Computed values

crystal  system  functional  remark  ΔE_seg for the lowest-energy segregation site, bulk NiAl substitutional reference (negative = attractive) [eV]
Mo substituting for Ni at the Σ3 (111)[1-10] symmetric tilt grain boundary in NiAl with the CsCl structure  solute coverage of one atom per 0.57 nm²  DFT-r2SCAN  not checked against measurements  -0.39